## Zn4MoTi5 (110) [P4/mmm, No. 123], 8.9 Å thin film
HSE06 results
WF: 4.43 eV

## W4Mo4SeSTe14 [P1]
r²SCAN+rVV10 results
electron effective mass: 0.64 m_e

## Ga2S2Te [I41md], Ca substituting for Ga, 6.25% Ca
r2SCAN results
lattice parameter a: 7.203 Å
unit-cell parameter c: 10.37 Å
mean dopant-site bond length (CN = 4): 2.794 Å
relative change in mean atomic volume: 3.151 %

## TaAs [I41md], Sb substituting for Ta, 1 in 18
r²SCAN+D3(BJ)-ATM+SOC results
theoretical energy gap between occupied and unoccupied states: 0.000 eV

## MnTa2F12 [P-1], sheet, 2 layers
rVV10 results
cleavage energy: 0.26 J/m2

## Ni3Si4 [R-3m, No. 166], Sn-for-Si substitution (6-fold site), sublattice concentration 1/16
PBEsol results
density of electronic states g(E) within roughly 0.4 eV on either side of the Fermi level: 0.313 states/eV per atom

## YLaAsSb (11-20) [R3m, No. 160], 8.6 Å thin film
r2SCAN results
mean nearest-neighbour (NN) spacing: 2.903 Å
slab thickness between the outermost nuclei: 6.962 Å
minimum distance between any two atoms: 2.808 Å

## SrSiAs2 [I-42d], (110) surface, 7.5 Å film
PBEsol results
conduction band minimum below the vacuum level: 3.17 eV

## Ba3NaSbO6 [R-3c, No. 167], neutral Na vacancy, 44-site supercell
r2SCAN results
net spin magnetisation per cell: 1 Bohr magnetons
largest atomic spin magnetic moment: 0.080 Bohr magnetons

## Cu2CoRu (110) [P4/mmm, No. 123], 5.3 Å thin film
PET-OMat-S (machine-learned potential) results
surface energy σ: 1.99 J/m2

## V2Pt3S3Se7 [Cm], sheet, 1 layer
HSE06+D3(BJ) results
largest atomic spin magnetic moment: 1.260 Bohr magnetons

## InCu8 [I4/mmm, No. 139]
HSE06 results
ΔH_f: -0.01 eV atom⁻¹

## Zn2AuLaGe [I4mm, No. 107]
r²SCAN+SOC results
volume: 20.1 A^3/atom

## Mg2ScNi9 [R-3m], Ca substituting for Mg, 1 in 6
MACE-MPA-0 (machine-learned potential) results
ΔE_sub: 0.24 eV

## IrAsTe [P2_13, No. 198], O-for-As substitution, sublattice concentration 1/8
HSE06 results
remark: doubtful
net spin magnetisation per cell: 0.500 Bohr magnetons
largest atomic spin magnetic moment: 0.131 Bohr magnetons

## TiNiAl6 [C2/m], (010) surface, 9.8 Å film
PBEsol results
WF: 4.27 eV